Simulation summary

Q: What does HSE06 hybrid DFT give for rhombohedral Hf2Mn3Ga [R-3m] (at 5 GPa)?
A: The calculated band gap is 0.00 eV.

Q: What does HSE06 hybrid DFT give for 2H-VTe2 [P6_3/mmc]?
A: The calculated band gap is 0.35 eV.

Q: What does HSE06+D3(BJ) give for monoclinic ZrMo2O8 [C2/m] (uniaxial [001] strain of +1.6%, laterally clamped)?
A: The calculated band gap is 4.32 eV.

Task: estimate the HSE06 hybrid DFT result for rhombohedral In6WO12 [R-3].
Answer: calculated band gap 3.66 eV

Task: estimate the PBEsol0 result for orthorhombic ZrGeO4 [Cmmm].
Answer: calculated band gap 3.49 eV

Q: What does DFT (PBEsol) give for NaLaSn2O6 [P4/mmm]?
A: The calculated band gap is 1.71 eV.

Task: estimate the GW (G₀W₀@HSE06) result for monoclinic Ag4Cl2IBr [C2].
Answer: calculated band gap 2.97 eV

Q: What does SOGGA give for δ-WC (uniaxial [11-20] strain of +3%)?
A: The calculated band gap is 0.00 eV.
In experiments on unstrained WC (P-6m2), the band gap is 0 eV (a metal, no gap).

Task: estimate the r2SCAN meta-GGA result for rhombohedral Zn2Fe3Ge [R-3m] (constrained to the Mg2Fe3Ge lattice).
Answer: calculated band gap 0.00 eV

Q: What does N12 give for NiIn5 [I4/mcm]?
A: The calculated band gap is 0.00 eV.

Q: What does DD-r2SCANH give for cubic AgTaO3?
A: The calculated band gap is 3.65 eV.

Q: What does HSE06 hybrid DFT give for monoclinic InNbO4 [P2/c] (-2% (001) biaxial strain)?
A: The calculated band gap is 4.98 eV.

Q: What does DD-RSH-CAM give for C8H16N2O8S2 [P-1] (at 6 GPa)?
A: The calculated band gap is 6.20 eV.

Q: What does rev-vdW-DF2 give for orthorhombic Ge2SeTe [Pmn2_1] (+1.2% (010) biaxial strain)?
A: The calculated band gap is 0.44 eV.

Task: estimate the WC result for hexagonal PbZnSSe [P6_3mc].
Answer: calculated band gap 0.89 eV

Task: estimate the HSE06 hybrid DFT result for orthorhombic Ba4GaTaO8 [Cmmm].
Answer: calculated band gap 4.86 eV

Q: What does PBEsol+DMFT give for Co2SiGe [P21]?
A: The calculated band gap is 0.00 eV.

Q: What does HSE06 hybrid DFT give for tetragonal SrRhIrGe2 [I-4m2] (+1.5% (110) biaxial strain)?
A: The calculated band gap is 0.00 eV.

Q: What does HSE06+D3 give for tetragonal GeS2 [P4_2/nmc]?
A: The calculated band gap is 2.39 eV.
When GeS2 (amorphous) is measured, the optical gap is 3.07 eV (298 K, Tauc gap).

Task: estimate the HSE06 hybrid DFT result for triclinic WSBr2I2 [P1].
Answer: calculated band gap 1.38 eV

Q: What does PBE0 give for monoclinic Li2SnGeO4 [Cm]?
A: The calculated band gap is 4.54 eV.

Task: estimate the HSE06+D3(BJ) result for triclinic C26H10N4 [P-1] (at 6 GPa) (remark: doubtful: differences from other cells or methods may come from unequal k-meshes, smearings or other settings).
Answer: calculated band gap 0.82 eV

Q: What does DFT (PBEsol) give for cubic IrAg7 [Fm-3m]?
A: The calculated band gap is 0.00 eV.

Task: estimate the r2SCAN meta-GGA result for monoclinic Mn3Pt5 [P2/m].
Answer: calculated band gap 0.00 eV